Computed values

When the reaction Mo(MeCp)(CO)2(NO) → Mo(MeCp)(CO)(NO)* + CO* (Mo(MeCp)(CO)2(NO) = dicarbonyl(methylcyclopentadienyl)(nitrosyl)molybdenum) at a full inhibitor layer of butanethiol (bound by BuSH → C4H9* + S* + ½ H2; 2.7 per nm²) on clean (110) surface of tungsten (surface cell area 1.48 nm², p = 10 Pa) is calculated with transition-state theory on r²SCAN+rVV10 (remark: not checked against measurements; from a constrained structure, not a true saddle; the inhibitors move aside, over an unknown barrier; the top may be a constrained point on the way into the layer; with estimated vibrations), the lg(A/s⁻¹) for the forward reaction of the adsorbed reactant, T = 250 °C is 9.3 and the common logarithm of the forward reaction rate coefficient (per second, from the adsorbed state) at 250 °C is 0.5.
When the reaction O-[C8H11O2Si]* + Hf(NMe2)4 → O-Hf(NMe2)3* + [C8H11O2Si]NMe2* (Hf(NMe2)4 = tetrakis(dimethylamido)hafnium) at a full inhibitor layer of trimethoxy(phenyl)silane (bound by SiPh(OMe)3 + H* → SiC8H11O2* + CH4O; 2.5 per nm²), less one molecule per cell, on amorphous HfO₂ with 6.7 OH/nm² (surface cell area 1.19 nm², p = 10 Pa) is calculated with transition-state theory on r²SCAN+rVV10 (remark: not checked against measurements; an unconfirmed saddle; one patch of a glass that a learned potential made; the reference layer relaxed to a lower form; with estimated vibrations), the lg(A/s⁻¹) for the forward reaction of the adsorbed reactant, T = 250 °C is 10.3 and the common logarithm of the forward reaction rate coefficient (per second, from the adsorbed state) at 250 °C is -1.6.
When the reaction O-H* + MoOF4 → O-MoF4(OH)* on amorphous SiO₂ with 4.1 OH/nm² (surface cell area 1.45 nm², p = 10 Pa) is calculated with transition-state theory on r²SCAN+rVV10 (remark: this method missed its lab check on sticking probabilities; one patch of a glass that a learned potential made; the slab has a lower form; with estimated vibrations), the lg(A/s⁻¹) for the forward reaction of the adsorbed reactant, T = 250 °C is 12.5 and the common logarithm of the forward reaction rate coefficient (per second, from the adsorbed state) at 250 °C is 6.5.
We ran transition-state theory on r²SCAN+rVV10 on the reaction [C5H7O2]* + Hf(NMe2)4 → NMe2* + [C5H7O2]Hf(NMe2)3* (Hf(NMe2)4 = tetrakis(dimethylamido)hafnium) at a full inhibitor layer of acetylacetone (enol) (bound by Hacac → C5H7O2* + ½ H2; 3.3 per nm²), less one molecule per cell, on clean (110) surface of molybdenum (surface cell area 1.54 nm², p = 10 Pa) (remark: not checked against measurements; the reference layer relaxed to a lower form; with estimated vibrations) and found that its lg(A/s⁻¹) for the forward reaction of the adsorbed reactant, T = 250 °C is 9.1 and its common logarithm of the forward reaction rate coefficient (per second, from the adsorbed state) at 250 °C is 0.9.